{"compound": "Cs4H3Br", "space_group": "#47", "method": "PBEsol", "remark": "doubtful", "reciprocal of the direction-averaged inverse hole effective mass [mₑ]": 0.818}
{"compound": "MgSnGe2O4", "space_group": "#107", "method": "r²SCAN+rVV10", "reciprocal of the direction-averaged inverse hole effective mass [mₑ]": 1.934, "highest phonon frequency at q = 0 for the cell used in the calculation [cm-1]": 641.5}
{"compound": "NaAgF2 (sodium silver fluoride)", "space_group": "#166", "method": "PBEsol", "remark": "doubtful", "reciprocal of the direction-averaged inverse hole effective mass [mₑ]": 1.360}
{"compound": "InGa2P2As", "space_group": "#119", "method": "r2SCAN", "reciprocal of the direction-averaged inverse hole effective mass [mₑ]": 0.174}